First-principles data

Q: What does PET-MAD-S 1.6 (machine-learned potential) give for ordered CsPbI1.5Br1.5 [No. 26]?
A: The Hill shear modulus is 5.54 GPa, the VRH Young's modulus is 14.63 GPa, the highest phonon frequency at q = 0 for the cell used in the calculation is 139.2 cm^-1, the mixing energy relative to CsPbBr3 and CsPbI3 in the Pnma structure is 10.43 meV/atom, the ν (Hill average) is 0.321 and the polycrystalline longitudinal sound velocity is 2.035 km/s.

Q: What does SevenNet-0 (machine-learned potential) give for PbVAsO6 [P312]?
A: The Hill shear modulus is 34.44 GPa, the VRH Young's modulus is 92.27 GPa, the elastic stiffness constant C11 is 188.6 GPa, the elastic stiffness constant C12 is 101.8 GPa, the elastic stiffness constant C13 is 58.48 GPa and the elastic stiffness constant C33 is 106.3 GPa.

Task: estimate the r2SCAN+rVV10 result for MoBrCl3 [No. 12].
Answer: Hill shear modulus 10.32 GPa, VRH Young's modulus 26.66 GPa, mixing energy relative to MoBr4 and MoCl4 in the C2/m structure 0.298 meV/atom and ν (Hill average) 0.292

Task: estimate the SOGGA result for AgCuAlInTe4 [No. 82].
Answer: Hill shear modulus 18.60 GPa, VRH Young's modulus 49.95 GPa, mixing energy relative to AgCuAl2Te4 and AgCuIn2Te4 in the I-42m structure -2.400 meV/atom, ν (Hill average) 0.343, polycrystalline longitudinal sound velocity 3.652 km/s and transverse sound velocity v_t of the polycrystalline aggregate 1.787 km/s